First-principles data

Calculations on TaVCu6Zn4 (space group I4/mmm) with AM05 yield a N(E) within ~0.4 eV of EF of 0.495 states/eV per atom.

Calculations on LiHfRhSi (space group F-43m) with GGA-PBEsol yield an atomic volume of 14 Å^3/atom.